* trigonal TiMnTe$_{4}$ [P$\bar{3}$m1], at 1 GPa: DFT-r2SCAN near-Fermi-level density of states (DOS, window half-width ≈ 0.2 eV) 0.496 states/eV per atom, DOS spin polarization near E$_{F}$ 51.12 %, maximum site-projected spin moment 3.583 Bohr magnetons
* orthorhombic Pt$_{5}$Zn [Cmmm]: DFT-r2SCAN near-Fermi-level density of states (DOS, window half-width ≈ 0.2 eV) 0.780 states/eV per atom
* rhombohedral ZnMn$_{4}$S$_{2}$Te$_{3}$ [R3m]: DFT-PBEsol near-Fermi-level density of states (DOS, window half-width ≈ 0.2 eV) 0.475 states/eV per atom, DOS spin polarization near E$_{F}$ -45.94 %, maximum site-projected spin moment 4.300 Bohr magnetons
* orthorhombic RuSi [Pnma]: AM05 near-Fermi-level density of states (DOS, window half-width ≈ 0.2 eV) 0.673 states/eV per atom
* trigonal SnPbGe$_{2}$Te$_{6}$ [P312], +1% biaxial strain in the (0001) plane: DFT (LDA) near-Fermi-level density of states (DOS, window half-width ≈ 0.2 eV) 0.392 states/eV per atom, strain energy 1.285 meV atom⁻¹, average of the two in-plane principal stresses (tension taken as positive) 0.628 GPa
* orthorhombic TiTa$_{2}$W$_{3}$ [Cmm2]: DFT (LDA) near-Fermi-level density of states (DOS, window half-width ≈ 0.2 eV) 0.951 states/eV per atom
* cubic TiRuIrIn [F$\bar{4}$3m]: DFT-r2SCAN near-Fermi-level density of states (DOS, window half-width ≈ 0.2 eV) 0.135 states/eV per atom, Hill shear modulus 108.3 GPa, E$_{Hill}$ 279.9 GPa, elastic stiffness constant C$_{11}$ 352.0 GPa, elastic stiffness constant C$_{12}$ 159.9 GPa, elastic stiffness constant C$_{44}$ 117.4 GPa
* orthorhombic Fe$_{2}$Pd$_{4}$CuPt [Cmmm], at 16 GPa: v2-sregTM near-Fermi-level density of states (DOS, window half-width ≈ 0.2 eV) 0.581 states/eV per atom, DOS spin polarization near E$_{F}$ -37.47 %, maximum site-projected spin moment 3.204 Bohr magnetons